First-principles data

rev-vdW-DF2//r2SCAN+rVV10 predicts that the reaction [C2H3O2]* + Mo(CO)6 → [C2H3O2]Mo(CO)5* + CO at a full inhibitor layer of acetic acid (bound by AcOH + OH* → C2H3O2* + H2O; 3.4 per nm²) on a-SiO2 with a surface OH coverage of 4.1 per nm² (slab cell with a surface area of 1.45 nm²) (remark: not checked against measurements; from a constrained structure, not a true saddle; one patch of a glass that a learned potential made; the slab has a lower form) has a saddle-point energy relative to the isolated reactants of 0.84 eV and an energy barrier with respect to the adsorbed state of 1.39 eV. r2SCAN+rVV10 gives the reaction RuCp2 → C10H9Ru* + H* (by C-H scission; RuCp2 = bis(cyclopentadienyl)ruthenium) at a full inhibitor layer of pyridine (bound by pyridine → pyridine*; 2.5 per nm²) on Ru (0001), bare (slab cell with a surface area of 1.57 nm²) (remark: not checked against measurements; the inhibitors move aside, over an unknown barrier) a saddle-point energy relative to the isolated reactants of 0.48 eV, an energy barrier with respect to the adsorbed state of 1.28 eV, a transition-state destabilization by the inhibitor (positive if raised), inhibited minus uninhibited surface at their respective best sites of 2.56 eV and a final-state energy with products adsorbed, relative to reactants at infinite separation of -0.41 eV. optB88-vdW//r2SCAN+rVV10 predicts that the reaction N-H* + HfCp2Cl2 → N-Hf(C5H5)2Cl* + HCl (HfCp2Cl2 = dichlorobis(cyclopentadienyl)hafnium) at a full inhibitor layer of acetic acid (bound by AcOH + NH2* → C2H3O2* + NH3; 4.3 per nm²) on amorphous Si3N4 surface with 4.3 NH2 nm⁻² and 4.3 NH nm⁻² (slab cell with a surface area of 1.16 nm²) (remark: not checked against measurements; a higher saddle may lie on the way; a spectator ligand has slipped on or left its metal; its edge-sharing tetrahedra may be unusually reactive; one patch of a glass that a learned potential made; the slab has a lower form) has a saddle-point energy relative to the isolated reactants of 2.56 eV, an energy barrier with respect to the adsorbed state of 3.68 eV and a transition-state destabilization by the inhibitor (positive if raised), inhibited minus uninhibited surface at their respective best sites of 2.69 eV. rev-vdW-DF2//r2SCAN+rVV10 predicts that the reaction Mo(C6H6)2 → C12H11Mo* + H* (by C-H scission) at a full inhibitor layer of (dimethylamino)trimethylsilane (bound by SiMe3(NMe2) → SiC5H14N* + ½ H2; 2.0 per nm²) on bare W(110) (1.48 nm² cell) (remark: not checked against measurements; a structure isn't fully relaxed; the inhibitors move aside, over an unknown barrier) has a saddle-point energy relative to the isolated reactants of 1.33 eV and a transition-state destabilization by the inhibitor (positive if raised), inhibited minus uninhibited surface at their respective best sites of 4.52 eV. optB88-vdW//r2SCAN+rVV10 predicts that the reaction O-H* + MoO2Br2 → O-MoO2Br* + HBr at a full inhibitor layer of bis(dimethylamino)dimethylsilane (bound by SiMe2(NMe2)2 + H* → SiC4H12N* + C2H7N; 1.8 per nm²) on a-Al2O3 with a surface OH coverage of 7.2 per nm² (slab cell with a surface area of 1.11 nm²) (remark: not checked against measurements; an unconfirmed saddle; one patch of a glass that a learned potential made; the slab has a lower form) has a saddle-point energy relative to the isolated reactants of -0.40 eV, an energy barrier with respect to the adsorbed state of 0.86 eV and a transition-state destabilization by the inhibitor (positive if raised), inhibited minus uninhibited surface at their respective best sites of 0.55 eV. rev-vdW-DF2//r2SCAN+rVV10 gives the reaction [CH3O]* + Ru(EtCp)(dmpd) → dmpd* + [CH3O]Ru(EtCp) (Ru(EtCp)(dmpd) = (2,4-dimethylpentadienyl)(ethylcyclopentadienyl)ruthenium) at a full inhibitor layer of trimethoxy(propyl)silane (bound by Si(nPr)(OMe)3 → SiC5H13O2* + CH3O*; 1.7 per nm²), less one molecule per cell, on bare TiN(100) surface (slab cell with a surface area of 1.78 nm²) (remark: not checked against measurements; from a constrained structure, not a true saddle; its electronic state is in doubt) a saddle-point energy relative to the isolated reactants of 1.52 eV and an energy barrier with respect to the adsorbed state of 2.35 eV. HSE06-D3(BJ)//r2SCAN+rVV10 predicts that the reaction O-H* + HfCp2Me2 → O-Hf(C5H5)2Me* + CH4 (HfCp2Me2 = bis(cyclopentadienyl)dimethylhafnium) at a full inhibitor layer of acetylacetone (enol) (bound by Hacac + OH* → C5H7O2* + H2O; 3.3 per nm²) on a-HfO2 with a surface OH coverage of 6.7 per nm² (slab cell with a surface area of 1.19 nm²) (remark: not checked against measurements; a surface atom is drawn up, over an unknown barrier; an unconfirmed saddle; one patch of a glass that a learned potential made) has a saddle-point energy relative to the isolated reactants of 1.78 eV, an energy barrier with respect to the adsorbed state of 2.47 eV and a transition-state destabilization by the inhibitor (positive if raised), inhibited minus uninhibited surface at their respective best sites of 2.25 eV. optB88-vdW//r2SCAN+rVV10 gives the reaction Ru(tmm)(CO)3 → C7H5O3Ru* + H* (by C-H scission; Ru(tmm)(CO)3 = tricarbonyl(trimethylenemethane)ruthenium) at a full inhibitor layer of 3-hexyne (bound by hexyne → C6H9* + ½ H2; 3.3 per nm²), less one molecule per cell, on Mo (110), bare (slab cell with a surface area of 1.54 nm²) (remark: not checked against measurements; an unconfirmed saddle) a saddle-point energy relative to the isolated reactants of -0.08 eV, an energy barrier with respect to the adsorbed state of 1.15 eV and a transition-state destabilization by the inhibitor (positive if raised), inhibited minus uninhibited surface at their respective best sites of 4.20 eV. r2SCAN on r2SCAN+rVV10 geometries gives the reaction Si-CH3 + NH3 → Si-NH2 + CH4 of one molecule with one Si-CH3 bond in porous organosilicate glass (SiCOH) with two methyl groups to three Si (modelled as Si27C18O45H54) (at one 1.84 Å bond picked as typical, with the attacked Si bonded to 3 O and 1 C, and the leaving C to 3 H and 1 Si at angles of 109°, 111° and 112° to the bond) (remark: barely checked against measurements; the glass is a bond-switching model; probably about 0.2 eV too low, to judge by coupled cluster on molecules) a transition state energy E_TS (referenced to the free gas and pristine glass) of 2.38 eV and an activation energy E_a from the lowest-energy pre-reaction state at the bond of 2.62 eV. r2SCAN+rVV10 predicts that the reaction HfCl4 → HfCl3* + Cl* at a full inhibitor layer of acetylacetone (enol) (bound by Hacac → C5H7O2* + ½ H2; 2.7 per nm²), less one molecule per cell, on Co (0001), bare (slab cell with a surface area of 1.47 nm²) (remark: not checked against measurements; from a constrained structure, not a true saddle) has a saddle-point energy relative to the isolated reactants of -1.88 eV, an energy barrier with respect to the adsorbed state of 0.56 eV and a transition-state destabilization by the inhibitor (positive if raised), inhibited minus uninhibited surface at their respective best sites of 0.18 eV. r2SCAN+rVV10 gives the reaction Si-O + H2 → Si-H + H-O of one molecule with one Si-O bond in FSG (SiOF) with 7 at.% F (modeled as Si36F8O68) (one bond chosen for product stability, 1.63 Å long, coordination 4 O at the attacked Si and 2 Si at the leaving O, angle at that O 123°) (remark: barely checked against measurements; the glass is a bond-switching model; probably about 0.2 eV too low, to judge by coupled cluster on molecules) a transition state energy E_TS (referenced to the free gas and pristine glass) of 2.24 eV and an activation energy E_a from the lowest-energy pre-reaction state at the bond of 2.26 eV.